Calculated properties

Crystal; Case; Method; Remark; Thermodynamic charge-state transition energy (+1/-1) measured from the valence band top of amorphous HfO2 [eV]; (+1/-1) charge transition level below the CBM of amorphous HfO2 [eV]; Thermodynamic charge-state transition energy (+1/-1) measured from the valence band top of amorphous SiO2 [eV]; (+1/-1) charge transition level below the CBM of amorphous SiO2 [eV]
interstitial hydrogen near the interface between amorphous HfO2 and the underlying amorphous SiO2; on the a-SiO2 side, 2.1 Å from interface 1, bonds: 1 O at charge +1, 1 Hf and 1 Si at charge -1; DFT-HSE06; "one site in one model; not converged with the cell's size; its depth differs with its charge; this method missed its lab check"; 3.76; 1.79; 4.57; 2.90